Simulation summary

We ran RPBE on a slab cut parallel to the (100) plane of Co5Fe2 (~8 Å thick ({310} of the parent cubic lattice), outermost Fe replaced by Ti) (remark: doubtful) and found that its D(E) averaged from about 0.2 eV below to about 0.2 eV above E_F is 1.198 states/eV per atom, its DOS spin polarization near E_F is -65.92 % and its highest spin magnetic moment among all atomic sites is 2.459 μB.
We ran PBE+D3(BJ) on a freestanding sheet of Al2SbAs in P4mm, No. 99 (4-layer stack) and found that its D(E) averaged from about 0.2 eV below to about 0.2 eV above E_F is 0.096 states/eV per atom.
We ran PBEsol on a (001)-oriented Al4Ni3 surface in C2/m, No. 12 (9.1 Å thick film) and found that its D(E) averaged from about 0.2 eV below to about 0.2 eV above E_F is 0.567 states/eV per atom.
We ran r2SCAN on fluorite-type ScH2 in Fm-3m and found that its D(E) averaged from about 0.2 eV below to about 0.2 eV above E_F is 0.224 states/eV per atom and its avg. Fermi velocity v_F is 5.919 10⁵ m/s.
We ran PBEsol on ErAs (erbium monoarsenide) in Fm-3m, No. 225 (remark: not the ground state) and found that its D(E) averaged from about 0.2 eV below to about 0.2 eV above E_F is 3.759 states/eV per atom, its avg. Fermi velocity v_F is 0.700 10⁵ m/s, its DOS spin polarization near E_F is -90.60 % and its highest spin magnetic moment among all atomic sites is 2.634 μB.
We ran PBE on In2B in Pnnm, No. 58 and found that its D(E) averaged from about 0.2 eV below to about 0.2 eV above E_F is 0.326 states/eV per atom.
When a (110)-oriented Al2RhRu surface in P4/mmm, No. 123 (10.5 Å thick film) is calculated with PBEsol (remark: doubtful), the D(E) averaged from about 0.2 eV below to about 0.2 eV above E_F is 0.601 states/eV per atom.
We ran PBE on the (100) surface of Si3C2Ge in I-4m2 (9.8 Å film) and found that its D(E) averaged from about 0.2 eV below to about 0.2 eV above E_F is 0.125 states/eV per atom.
We ran PBEsol on a (110)-oriented beta′-ZnCu surface (10.3 Å thick film) (remark: doubtful) and found that its D(E) averaged from about 0.2 eV below to about 0.2 eV above E_F is 0.343 states/eV per atom.
When a (100) slab of ZrCoH3 (zirconium cobalt trihydride) in Cmcm, No. 63 (3.5 Å thick film) is calculated with PBE, the D(E) averaged from about 0.2 eV below to about 0.2 eV above E_F is 0.367 states/eV per atom, the DOS spin polarization near E_F is -12.88 % and the highest spin magnetic moment among all atomic sites is 1.157 μB.
We ran PBEsol on B19 TiPt in Pmma and found that its D(E) averaged from about 0.2 eV below to about 0.2 eV above E_F is 0.985 states/eV per atom and its avg. Fermi velocity v_F is 3.419 10⁵ m/s.
We ran r2SCAN on a (11-20)-oriented hcp rhenium surface in P63/mmc, No. 194 (9.6 Å thick film) and found that its D(E) averaged from about 0.2 eV below to about 0.2 eV above E_F is 0.695 states/eV per atom.
When a (10-10)-oriented L11 CuNi surface (5.1 Å thick film) is calculated with PBE, the D(E) averaged from about 0.2 eV below to about 0.2 eV above E_F is 1.098 states/eV per atom, the DOS spin polarization near E_F is -57.24 % and the highest spin magnetic moment among all atomic sites is 0.645 μB.
When Fe2MnSi in Fm-3m, No. 225 is calculated with LDA, the D(E) averaged from about 0.2 eV below to about 0.2 eV above E_F is 1.019 states/eV per atom, the DOS spin polarization near E_F is 95.42 % and the highest spin magnetic moment among all atomic sites is 2.265 μB.
We ran LDA on a (0001)-oriented GaRu3 surface in P63/mmc, No. 194 (6.5 Å thick film) and found that its D(E) averaged from about 0.2 eV below to about 0.2 eV above E_F is 1.267 states/eV per atom.
When HfSeTe in P3m1, No. 156 is calculated with LDA, the D(E) averaged from about 0.2 eV below to about 0.2 eV above E_F is 0.237 states/eV per atom and the avg. Fermi velocity v_F is 4.265 10⁵ m/s.